Calculated properties

- Ti-on-Al substitutional defect at a CsCl-type RuAl Σ5 (310)[001] symmetric tilt CSL boundary, 1.18 solute atoms per nm²: RPBE (remark: not checked against measurements; the solute's site lies off the boundary plane) segregation energy from the same sort of site in bulk RuAl (negative if bound) (most stable site) 0.10 eV